Computed values

| formula | system | theory | result |
|---|---|---|---|
| aqueous [Al(C5H9NO2)(OH)(H2O)4]²⁺ | octahedral, singlet, ligand bound by 1 carboxyl O, protonated at amine N; ligand, in any protonation state: L-prolinate | ωB97M-V/SMD//B3LYP-D4 with no outer waters | Al–O(carboxy) WBI 0.40; aluminum–hydroxo Wiberg bond order (WBO) 0.59; smallest Al–O(water) Wiberg bond index (WBI) 0.33; maximum aluminum–water bond order (Wiberg) 0.35 |
| aqueous [Al(C2H3O2)(OH)(H2O)4]⁺ | octahedral, singlet, ligand bound by 1 carboxyl O; ligand, in any protonation state: acetate | ωB97M-V/SMD//B3LYP-D4 with no outer waters | Al–O(carboxy) WBI 0.43; aluminum–hydroxo Wiberg bond order (WBO) 0.59; smallest Al–O(water) Wiberg bond index (WBI) 0.33; maximum aluminum–water bond order (Wiberg) 0.35 |
| [Al(C2H3O2)2(H2O)4]⁺(aq) | octahedral, singlet, ligand bound by 2 carboxyl O; ligand, in any protonation state: acetate | ωB97M-V/SMD//B3LYP-D4 with no outer waters | Al–O(carboxy) WBI 0.45; smallest Al–O(water) Wiberg bond index (WBI) 0.34; maximum aluminum–water bond order (Wiberg) 0.36 |
| aqueous [Al(C3H6NO3)(H2O)4]²⁺ | octahedral, singlet, ligand bound by 1 amine N and 1 carboxyl O, protonated at alcohol O; ligand, in any protonation state: L-serinate | ωB97M-V/SMD//B3LYP-D4 with no outer waters | Al–O(carboxy) WBI 0.45; Al-N(amine) bond order (Wiberg) 0.37; smallest Al–O(water) Wiberg bond index (WBI) 0.36; maximum aluminum–water bond order (Wiberg) 0.38 |
| aqueous [Al(C2H5NO2)(OH)(H2O)4]²⁺ | octahedral, singlet, ligand bound by 1 carboxyl O, protonated at amine N; ligand, in any protonation state: glycinate | ωB97M-V/SMD//B3LYP-D4 with no outer waters | Al–O(carboxy) WBI 0.41; aluminum–hydroxo Wiberg bond order (WBO) 0.59; smallest Al–O(water) Wiberg bond index (WBI) 0.33; maximum aluminum–water bond order (Wiberg) 0.36 |